Simulation summary

We ran RPBE on Co at the Σ3 symmetric tilt boundary with (111) boundary plane and [1-10] tilt axis in fcc Rh (one segregated atom for every 0.75 nm² of boundary) (remark: only its sign in r2SCAN was checked against measurements) and found that its Rice-Wang change in cleavage work per impurity atom (negative when embrittling), impurity at its minimum-energy site on either cleaved surface is -0.12 eV.

We ran ωB97M-V/C-PCM//B3LYP-D4 on hydrolytic cleavage of the silicon–oxygen bond of the SiO2 model compound Si(OH)2F-OSiH3 by H2O in an aqueous medium (associative mechanism, in pure water, 3 extra water molecules treated explicitly) (remark: this method missed its lab check) and found that its relative Gibbs energy of TS4 (Si-O bond breaking, 25 °C, separated reactants set to zero) is 55.2 kJ mol⁻¹ and its ΔGPC relative to isolated reactants (T = 25 °C) is 23.5 kJ mol⁻¹.

We ran rev-vdW-DF2 on the reaction RuH(PF3)* → RuH* + PF3* on Al-terminated RuAl(100) and found that its d(Ru–P) at the transition state for the bond being cleaved is 3.64 Å, its magnitude of the imaginary vibrational wavenumber at the saddle point, slab kept rigid is 50 cm⁻¹, its net QTAIM charge on the adsorbate in the transition state is -2.17 e and its ZPE(TS) − ZPE(reactant state) is -0.05 eV.

We ran r²SCAN on ZnO (P63mc) with Zr on 2.78% of the Zn sites (1.2×10²¹ cm⁻³) (periodic array of neutral dopants, at the undoped r2SCAN lattice, no spin-orbit coupling) (remark: not checked against measurements) and found that its no. of mobile electrons per dopant atom is 2.

We ran HSE06 (relaxed in HSE06) on nitrogen substituting for oxygen in amorphous indium zinc oxide with In:Zn = 1:3 (O site originally coordinated by four Zn atoms at 1.92, 1.96, 1.99 and 2.02 Å) (remark: a learned potential made the glass; not checked against measurements, and a related check on crystals missed; one site in one model) and found that its O vacancy filling energy relative to ½N2 (q = 0 empty, q = -1 filled, EF at the CBM, negative if exothermic) is 1.17 eV and its O vacancy filling energy relative to ½N2 (q = +2 empty, q = -1 filled, EF at the CBM, negative if exothermic) is 1.87 eV.

We ran GGA-PBEsol on wurtzite AlN with Y on 8.33% of the cation sites, with the dopants filling whole columns along c (stress-free, Al44Y4N48 cell, lowest unconstrained path found for polarization reversal in 48 formula units) (remark: not checked against measurements) and found that its polarisation switching barrier is 82.1 meV per formula unit.

When zirconium at the Σ5 (210)[001] symmetric tilt grain boundary in bcc molybdenum (one segregated atom for every 0.89 nm² of boundary) is calculated with RPBE (remark: only its sign in r2SCAN was checked against measurements), the Rice-Wang change in cleavage work per impurity atom (negative when embrittling), impurity at its minimum-energy site on either cleaved surface is -0.45 eV.

We ran B3LYP-D4/C-PCM with 12 explicit outer waters on aqueous [Al(C3H2O4)(H2O)4]⁺ (octahedral, singlet, ligand bound by 2 carboxyl O; ligand, in any protonation state: malonate) and found that its dav(Al–O_carboxyl) is 1.879 Å, its average Al–O distance to the coordinated water molecules is 1.909 Å, its number of hydrogen bonds accepted from the solute by outer-shell water molecules is 8 and its number of hydrogen bonds accepted from outer-sphere water molecules is 3.